Relaxed structures from a DFT study of the ligand transfer F* + HCOOH → HCOO* + HF, which hands HCOO to a top Al atom (originally bonded to 2 O and 2 F) on amorphous Al2O3 with 7.2 F per nm²

They can include metastable forms and reference structures, such as a clean host or a free molecule. Learned potentials proposed many of the starting structures, and made any amorphous part.

A slab (Al36CF8H8O55), relaxed in r2SCAN+rVV10 with the first 52 atoms held:
108
Lattice="10.3634 0 0 -0.0736 10.699 0 0 0 25" pbc="T T F"
H 0.559 4.656 6
H 9.607 0.713 6.199
H 5.632 10.403 6.731
O 0.467 5.129 6.829
O 9.748 10.666 6.761
H 9.216 6.821 7.071
O 5.081 10.394 7.52
H 5.85 3.325 7.611
H 1.074 0.032 7.696
O 8.667 6.339 7.703
O 9.895 2.857 7.856
O 7.309 9.059 7.923
O 7.394 1.112 8.008
O 5.21 2.731 8.013
O 2.407 3.369 8.13
Al 9.449 4.684 8.081
Al 1.776 5.05 8.104
O 2.843 6.349 8.106
Al 8.641 10.293 8.097
O 1.708 0.529 8.281
Al 1.059 2.227 8.485
Al 5.694 1.061 8.626
O 7.882 4.029 8.639
O 9.609 8.793 8.656
Al 8.473 2.212 8.85
Al 5.698 9.097 8.78
Al 8.071 7.672 8.858
O 3.776 9.044 9.201
Al 3.864 3.176 9.336
O 0.419 4.942 9.326
O 9.387 0.712 9.424
Al 3.141 7.388 9.432
O 4.031 1.361 9.509
O 6.329 7.542 9.528
Al 2.936 10.63 9.5
O 5.972 10.427 9.972
Al 6.879 4.149 10.114
O 0.801 2.328 10.245
O 5.134 4.168 10.174
Al 10.305 8.272 10.16
O 1.593 7.613 10.329
O 9.011 7.104 10.36
O 7.605 2.534 10.503
O 2.728 4.054 10.619
Al 0.226 0.58 10.739
O 4.096 6.629 10.674
Al 0.954 4.024 10.781
O 1.936 10.629 10.955
O 7.274 5.504 11.122
Al 5.875 6.843 11.183
O 9.971 9.604 11.252
Al 4.009 4.947 11.604
Al 5.915 10.123 11.647
Al 8.888 5.898 11.671
O 10.026 4.504 11.892
Al 1.979 7.328 12.037
Al 8.134 1.845 12.083
O 6.344 8.451 12.193
O 9.839 1.286 12.256
O 2.355 5.725 12.415
O 6.958 0.582 12.553
O 5.282 5.87 12.577
O 4.437 10.568 12.573
O 0.308 7.491 12.688
Al 2.584 10.449 12.68
Al 10.03 9.184 12.932
O 2.847 8.511 13.042
O 8.007 3.181 13.226
O 3.725 3.96 13.212
O 2.337 1.497 13.297
O 8.667 5.883 13.491
O 0.973 10.154 13.53
Al 9.599 4.159 13.71
Al 0.58 1.175 13.845
Al 5.525 0.515 13.926
Al 7.018 8.51 13.887
O 8.769 8.507 13.921
Al 2.392 4.946 14.032
Al 3.633 2.439 14.103
O 5.483 2.256 14.15
Al 5.15 5.874 14.284
Al 10.09 6.841 14.306
O 0.643 5.261 14.383
O 10.324 2.702 14.511
F 9.282 0.251 14.565
Al 6.941 3.131 14.656
Al 2.822 7.905 14.713
O 3.476 6.254 14.809
O 6.447 7.098 14.752
O 6.514 10.028 14.777
F 4.014 0.694 14.986
O 6.198 4.695 15.07
Al 7.679 5.781 15.079
F 1.11 7.745 15.172
F 2.694 3.455 15.275
O 8.587 4.271 15.445
Al 7.93 0.13 15.637
O 7.749 1.885 15.768
F 9.02 6.757 15.798
F 3.551 8.897 15.809
O 0.982 0.896 15.862
Al 9.329 2.78 15.983
H 2.449 10.521 16.665
C 1.672 0.495 16.795
F 8.326 10.075 17.021
F 9.928 2.652 17.538
O 1.448 0.845 18.027
H 0.698 1.49 18.032

A slab (Al36CF8H8O55), relaxed in r2SCAN+rVV10 with the first 52 atoms held:
108
Lattice="10.3634 0 0 -0.0736 10.699 0 0 0 25" pbc="T T F"
H 0.559 4.656 6
H 9.607 0.713 6.199
H 5.632 10.403 6.731
O 0.467 5.129 6.829
O 9.748 10.666 6.761
H 9.216 6.821 7.071
O 5.081 10.394 7.52
H 5.85 3.325 7.611
H 1.074 0.032 7.696
O 8.667 6.339 7.703
O 9.895 2.857 7.856
O 7.309 9.059 7.923
O 7.394 1.112 8.008
O 5.21 2.731 8.013
O 2.407 3.369 8.13
Al 9.449 4.684 8.081
Al 1.776 5.05 8.104
O 2.843 6.349 8.106
Al 8.641 10.293 8.097
O 1.708 0.529 8.281
Al 1.059 2.227 8.485
Al 5.694 1.061 8.626
O 7.882 4.029 8.639
O 9.609 8.793 8.656
Al 8.473 2.212 8.85
Al 5.698 9.097 8.78
Al 8.071 7.672 8.858
O 3.776 9.044 9.201
Al 3.864 3.176 9.336
O 0.419 4.942 9.326
O 9.387 0.712 9.424
Al 3.141 7.388 9.432
O 4.031 1.361 9.509
O 6.329 7.542 9.528
Al 2.936 10.63 9.5
O 5.972 10.427 9.972
Al 6.879 4.149 10.114
O 0.801 2.328 10.245
O 5.134 4.168 10.174
Al 10.305 8.272 10.16
O 1.593 7.613 10.329
O 9.011 7.104 10.36
O 7.605 2.534 10.503
O 2.728 4.054 10.619
Al 0.226 0.58 10.739
O 4.096 6.629 10.674
Al 0.954 4.024 10.781
O 1.936 10.629 10.955
O 7.274 5.504 11.122
Al 5.875 6.843 11.183
O 9.971 9.604 11.252
Al 4.009 4.947 11.604
Al 5.906 10.118 11.649
Al 8.891 5.887 11.676
O 10.034 4.491 11.903
Al 1.987 7.339 12.038
Al 8.094 1.854 12.076
O 9.806 1.304 12.216
O 6.344 8.453 12.203
O 2.365 5.737 12.414
O 6.951 0.584 12.536
O 5.282 5.867 12.578
O 4.436 10.583 12.578
O 0.321 7.495 12.694
Al 2.59 10.461 12.694
Al 10.04 9.18 12.941
O 2.828 8.538 13.048
O 8.028 3.161 13.237
O 3.711 3.952 13.207
O 2.313 1.526 13.279
O 8.68 5.876 13.493
O 0.953 10.207 13.55
Al 0.526 1.233 13.672
Al 9.608 4.134 13.745
Al 5.542 0.533 13.932
Al 7.031 8.536 13.909
O 8.784 8.503 13.928
Al 2.403 4.954 14.025
Al 3.641 2.437 14.113
O 5.502 2.275 14.153
Al 5.167 5.893 14.289
Al 10.1 6.832 14.308
O 0.653 5.247 14.384
F 9.321 0.266 14.631
O 0.016 2.657 14.558
Al 6.972 3.136 14.694
Al 2.837 7.924 14.723
O 3.484 6.263 14.806
O 6.468 7.104 14.751
O 6.546 10.067 14.769
F 3.99 0.729 14.955
O 6.199 4.705 15.081
Al 7.691 5.77 15.076
F 1.124 7.738 15.171
F 2.715 3.467 15.299
O 8.576 4.223 15.415
Al 7.956 0.158 15.708
O 7.731 1.912 15.825
F 9.039 6.727 15.804
F 3.614 8.906 15.783
Al 9.395 2.752 16.069
F 9.996 1.369 16.953
F 8.118 9.913 17.034
O 0.044 3.874 17.25
H 0.879 1.769 17.727
C 1.077 3.608 17.881
O 1.528 2.43 18.131
H 1.684 4.417 18.291

A slab (Al36CF8H8O55), relaxed in r2SCAN+rVV10 with the first 52 atoms held:
108
Lattice="10.3634 0 0 -0.0736 10.699 0 0 0 25" pbc="T T F"
H 0.559 4.656 6
H 9.607 0.713 6.199
H 5.632 10.403 6.731
O 0.467 5.129 6.829
O 9.748 10.666 6.761
H 9.216 6.821 7.071
O 5.081 10.394 7.52
H 5.85 3.325 7.611
H 1.074 0.032 7.696
O 8.667 6.339 7.703
O 9.895 2.857 7.856
O 7.309 9.059 7.923
O 7.394 1.112 8.008
O 5.21 2.731 8.013
O 2.407 3.369 8.13
Al 9.449 4.684 8.081
Al 1.776 5.05 8.104
O 2.843 6.349 8.106
Al 8.641 10.293 8.097
O 1.708 0.529 8.281
Al 1.059 2.227 8.485
Al 5.694 1.061 8.626
O 7.882 4.029 8.639
O 9.609 8.793 8.656
Al 8.473 2.212 8.85
Al 5.698 9.097 8.78
Al 8.071 7.672 8.858
O 3.776 9.044 9.201
Al 3.864 3.176 9.336
O 0.419 4.942 9.326
O 9.387 0.712 9.424
Al 3.141 7.388 9.432
O 4.031 1.361 9.509
O 6.329 7.542 9.528
Al 2.936 10.63 9.5
O 5.972 10.427 9.972
Al 6.879 4.149 10.114
O 0.801 2.328 10.245
O 5.134 4.168 10.174
Al 10.305 8.272 10.16
O 1.593 7.613 10.329
O 9.011 7.104 10.36
O 7.605 2.534 10.503
O 2.728 4.054 10.619
Al 0.226 0.58 10.739
O 4.096 6.629 10.674
Al 0.954 4.024 10.781
O 1.936 10.629 10.955
O 7.274 5.504 11.122
Al 5.875 6.843 11.183
O 9.971 9.604 11.252
Al 4.009 4.947 11.604
Al 5.904 10.117 11.644
Al 8.891 5.889 11.675
O 10.035 4.492 11.905
Al 1.999 7.342 12.041
Al 8.085 1.861 12.086
O 9.785 1.28 12.237
O 6.347 8.449 12.19
O 2.379 5.743 12.419
O 6.931 0.598 12.532
O 5.286 5.87 12.58
O 4.422 10.573 12.554
O 0.333 7.497 12.692
Al 2.577 10.461 12.699
Al 10.047 9.173 12.93
O 2.824 8.546 13.067
O 8.02 3.18 13.248
O 3.715 3.943 13.188
O 2.287 1.52 13.269
O 8.693 5.889 13.493
O 0.927 10.206 13.572
Al 0.505 1.221 13.696
Al 9.629 4.163 13.751
Al 5.515 0.511 13.917
Al 7.051 8.529 13.883
O 8.794 8.521 13.912
Al 2.42 4.953 14.032
O 5.457 2.253 14.137
Al 3.61 2.431 14.093
Al 5.189 5.903 14.291
Al 10.118 6.848 14.312
O 0.671 5.265 14.38
O 0.012 2.666 14.543
Al 6.907 3.121 14.651
Al 2.854 7.92 14.74
O 6.528 10.031 14.725
O 3.507 6.264 14.805
O 6.49 7.108 14.756
F 9.33 0.331 14.933
F 3.959 0.68 14.921
O 6.229 4.706 15.068
Al 7.718 5.775 15.083
F 1.143 7.747 15.179
F 2.706 3.469 15.265
O 8.66 4.282 15.451
O 7.687 1.939 15.776
F 9.049 6.771 15.8
F 3.658 8.871 15.82
Al 7.756 0.151 15.868
Al 9.299 2.722 15.969
F 8.36 9.671 16.901
O 6.196 0.28 17.103
F 9.977 2.336 17.416
H 7.183 9.039 17.725
C 5.639 10.068 17.779
O 6.256 8.977 18.105
H 4.621 10.138 18.166

A slab (Al36CF8H8O55), relaxed in r2SCAN+rVV10 with the first 52 atoms held:
108
Lattice="10.3634 0 0 -0.0736 10.699 0 0 0 25" pbc="T T F"
H 0.559 4.656 6
H 9.607 0.713 6.199
H 5.632 10.403 6.731
O 0.467 5.129 6.829
O 9.748 10.666 6.761
H 9.216 6.821 7.071
O 5.081 10.394 7.52
H 5.85 3.325 7.611
H 1.074 0.032 7.696
O 8.667 6.339 7.703
O 9.895 2.857 7.856
O 7.309 9.059 7.923
O 7.394 1.112 8.008
O 5.21 2.731 8.013
O 2.407 3.369 8.13
Al 9.449 4.684 8.081
Al 1.776 5.05 8.104
O 2.843 6.349 8.106
Al 8.641 10.293 8.097
O 1.708 0.529 8.281
Al 1.059 2.227 8.485
Al 5.694 1.061 8.626
O 7.882 4.029 8.639
O 9.609 8.793 8.656
Al 8.473 2.212 8.85
Al 5.698 9.097 8.78
Al 8.071 7.672 8.858
O 3.776 9.044 9.201
Al 3.864 3.176 9.336
O 0.419 4.942 9.326
O 9.387 0.712 9.424
Al 3.141 7.388 9.432
O 4.031 1.361 9.509
O 6.329 7.542 9.528
Al 2.936 10.63 9.5
O 5.972 10.427 9.972
Al 6.879 4.149 10.114
O 0.801 2.328 10.245
O 5.134 4.168 10.174
Al 10.305 8.272 10.16
O 1.593 7.613 10.329
O 9.011 7.104 10.36
O 7.605 2.534 10.503
O 2.728 4.054 10.619
Al 0.226 0.58 10.739
O 4.096 6.629 10.674
Al 0.954 4.024 10.781
O 1.936 10.629 10.955
O 7.274 5.504 11.122
Al 5.875 6.843 11.183
O 9.971 9.604 11.252
Al 4.009 4.947 11.604
Al 5.933 10.086 11.646
Al 8.883 5.887 11.702
O 10.036 4.477 11.906
Al 1.967 7.36 12.043
Al 8.09 1.847 12.066
O 9.805 1.299 12.222
O 6.357 8.435 12.228
O 2.357 5.77 12.419
O 6.988 0.543 12.541
O 5.286 5.881 12.583
O 4.455 10.55 12.566
O 0.316 7.537 12.736
Al 2.613 10.441 12.68
O 2.795 8.575 13.045
Al 10.042 9.212 12.954
O 2.387 1.538 13.178
O 8.027 3.163 13.215
O 3.688 3.968 13.155
Al 0.658 1.332 13.548
O 8.733 5.906 13.505
O 0.907 10.289 13.598
Al 9.575 4.171 13.772
Al 5.553 0.545 13.891
O 5.473 2.298 13.915
Al 7.047 8.544 13.948
Al 3.667 2.465 14.047
Al 2.447 4.97 14.024
O 8.763 8.755 13.987
Al 5.245 5.96 14.296
Al 10.157 6.758 14.314
O 0.696 5.186 14.396
O 10.326 2.559 14.545
Al 6.854 3.189 14.557
Al 2.873 7.933 14.72
O 3.535 6.288 14.786
O 6.532 7.119 14.834
O 6.482 10.068 14.819
F 4.031 0.812 14.947
O 6.167 4.701 15.074
F 2.74 3.447 15.246
F 1.18 7.705 15.17
O 8.627 4.173 15.417
Al 7.652 5.746 15.524
O 7.427 1.931 15.733
F 3.66 8.969 15.717
F 9.17 6.77 15.794
F 9.334 0.527 15.916
Al 9.149 2.503 15.876
Al 7.586 0.185 16.024
F 7.435 5.67 17.259
F 7.289 10.298 17.539
O 9.731 2.699 17.566
H 8.343 4.942 17.937
C 9.714 3.511 18.52
O 9.029 4.56 18.661
H 0.009 3.29 19.364

A slab (Al36CF7H7O55), relaxed in r2SCAN+rVV10 with the first 52 atoms held:
106
Lattice="10.3634 0 0 -0.0736 10.699 0 0 0 25" pbc="T T F"
H 0.559 4.656 6
H 9.607 0.713 6.199
H 5.632 10.403 6.731
O 0.467 5.129 6.829
O 9.748 10.666 6.761
H 9.216 6.821 7.071
O 5.081 10.394 7.52
H 5.85 3.325 7.611
H 1.074 0.032 7.696
O 8.667 6.339 7.703
O 9.895 2.857 7.856
O 7.309 9.059 7.923
O 7.394 1.112 8.008
O 5.21 2.731 8.013
O 2.407 3.369 8.13
Al 9.449 4.684 8.081
Al 1.776 5.05 8.104
O 2.843 6.349 8.106
Al 8.641 10.293 8.097
O 1.708 0.529 8.281
Al 1.059 2.227 8.485
Al 5.694 1.061 8.626
O 7.882 4.029 8.639
O 9.609 8.793 8.656
Al 8.473 2.212 8.85
Al 5.698 9.097 8.78
Al 8.071 7.672 8.858
O 3.776 9.044 9.201
Al 3.864 3.176 9.336
O 0.419 4.942 9.326
O 9.387 0.712 9.424
Al 3.141 7.388 9.432
O 4.031 1.361 9.509
O 6.329 7.542 9.528
Al 2.936 10.63 9.5
O 5.972 10.427 9.972
Al 6.879 4.149 10.114
O 0.801 2.328 10.245
O 5.134 4.168 10.174
Al 10.305 8.272 10.16
O 1.593 7.613 10.329
O 9.011 7.104 10.36
O 7.605 2.534 10.503
O 2.728 4.054 10.619
Al 0.226 0.58 10.739
O 4.096 6.629 10.674
Al 0.954 4.024 10.781
O 1.936 10.629 10.955
O 7.274 5.504 11.122
Al 5.875 6.843 11.183
O 9.971 9.604 11.252
Al 4.009 4.947 11.604
Al 5.905 10.12 11.648
Al 8.891 5.889 11.676
O 10.032 4.491 11.903
Al 1.988 7.336 12.039
Al 8.094 1.854 12.077
O 9.804 1.3 12.225
O 6.339 8.454 12.198
O 2.365 5.734 12.417
O 6.949 0.584 12.54
O 5.284 5.869 12.578
O 4.433 10.583 12.571
O 0.321 7.497 12.696
Al 2.586 10.46 12.693
Al 10.043 9.18 12.939
O 2.828 8.538 13.045
O 8.026 3.16 13.241
O 3.724 3.95 13.201
O 2.309 1.529 13.273
O 8.686 5.887 13.491
O 0.951 10.208 13.551
Al 0.53 1.235 13.683
Al 9.613 4.141 13.744
Al 5.527 0.527 13.931
Al 7.026 8.53 13.897
O 8.776 8.527 13.923
Al 2.412 4.949 14.033
Al 3.636 2.438 14.108
O 5.499 2.267 14.163
Al 5.172 5.891 14.289
Al 10.115 6.83 14.312
O 0.659 5.247 14.385
O 0.01 2.663 14.564
F 9.344 0.271 14.685
Al 6.963 3.134 14.687
O 6.471 7.103 14.749
Al 2.849 7.922 14.723
O 3.492 6.261 14.802
O 6.532 10.056 14.766
F 3.979 0.721 14.943
O 6.212 4.704 15.078
Al 7.699 5.778 15.077
F 1.136 7.741 15.169
F 2.711 3.467 15.279
O 8.6 4.243 15.412
Al 7.933 0.139 15.693
O 7.736 1.899 15.823
F 9.046 6.744 15.797
F 3.657 8.905 15.758
Al 9.351 2.751 16.048
O 10.311 1.324 17.02
F 8.112 9.984 17.074
O 9.894 3.312 17.763
C 0.055 2.167 17.949
H 0.579 1.934 18.879
